DFT (PBEsol) predicts that a sheet of Sn4ZrHf3Te16 has a work function of 5.20 eV.